According to r2SCAN+rVV10, amorphous In37Sn34Zn29 oxide (remark: a learned potential made the glass) has a mass density ρ_m of 6.510 g/cm³, a Young's modulus (Y) of 114 GPa, a mean cation coordination number of 5.36, an average bond length of 2.088 Å and a formation energy per atom of -1.72 eV/atom.

At the r2SCAN with HSE06's shift level, Ta2O5-Al2O3 glass (34 mol% Al2O3, balance Ta2O5) (remark: a learned potential made the glass) shows a calculated Tauc band gap of 4.76 eV and an index of refraction at 633 nm of 1.979.

At the DFT (r2SCAN) level, C0.33H0.27Si0.27N0.13 glass (ρ = 2.168 g/cm³) (remark: a learned potential made the glass) shows a static dielectric constant ε_0 of 8.06.

According to r2SCAN with HSE06's shift, Zn0.53In0.47O1.235 glass (remark: a learned potential made the glass) has an index of refraction at 633 nm of 2.167.